Calculated properties

We ran r2SCAN+rVV10 on the (310) surface of Cu2SiSe2S [Cmc21] and found that its γ_surf is 0.44 J/m^2. When Re3GeAs6 [I4/mmm] is calculated with HSE06, the calculated band-gap energy is 0.57 eV. When CsCuTiSeS2 [C2221] is calculated with r2SCAN+rVV10, the net magnetic moment μ is 0.00 Bohr magnetons per atom. We ran r2SCAN+rVV10, harmonic on LuCdAsSe [P3m1] and found that its lowest Γ-point optical phonon frequency (r2SCAN, negative if imaginary) is 69 cm-1, its ω_max(Γ) (r2SCAN, no LO-TO splitting) is 203 cm-1, its lowest r2SCAN vibrational frequency among modes that double the unit cell (negative for an imaginary mode) is 19 cm-1, its frequency of the most unstable phonon mode from r2SCAN (negative, or 0 if all modes are stable) is 0 cm-1, its maximum phonon frequency (r2SCAN) is 229 cm-1 and its mode-averaged phonon frequency ω_avg from the r2SCAN meta-GGA is 125 cm-1. We ran r2SCAN+rVV10 on ReO2(AsO4) [P-1] and found that its cell volume per atom is 12.6 A^3/atom. We ran r2SCAN+rVV10 on vanadium arsenide [I4_1md] and found that its density is 6.97 g cm⁻³, its signed distance to the hull of all other phases (positive above) is 108 meV per atom, its E_coh is 4.56 eV per atom and its total DOS at the Fermi energy is 0.18 per eV per atom. Experimentally, VAs (Pnma) has a density of 6.28 g/cm³. When Ba2HfO4 [I4/mmm] is calculated with r2SCAN, the cell volume per atom is 16.7 A^3/atom. We ran r2SCAN on Co47Si23BH [Pm] and found that its shear modulus μ is 109 GPa and its tensile modulus is 282 GPa. We ran RPBE on the (102) surface of Cu6Sn5 [C2/c] and found that its vacuum work function is 4.19 eV. When Sr2Pd14C [P3m1] (spin-restricted) is calculated with r2SCAN, the formation energy from the elements is -0.15 eV per atom. We ran r2SCAN on LaNi2Pt3 [P6/mmm] and found that its mean E_vac for a set of vacancies is 1.73 eV. When LiGe4Se [P-3m1] is calculated with HSE06, the calculated band-gap energy is 0.44 eV. We ran r2SCAN on V(N)^{×} in Nb2N3 [Pnma] (in the nitrogen-rich limit) and found that its defect formation enthalpy ΔHf is 0.69 eV. We ran r2SCAN on Ba3Y4O9 [R3] and found that its cell volume per atom is 17.0 A^3/atom. When AlTi2Se4 [Fd-3m] is calculated with r2SCAN+rVV10, the calculated band-gap energy is 0.00 eV. When antimony(III) oxide [Pnma] is calculated with the study of doping limits (r2SCAN+rVV10, against HSE06's band edges), the p-type dopability limit above the valence band edge is 1.33 eV and the E_CBM − E_pin for n-type doping is 0.95 eV.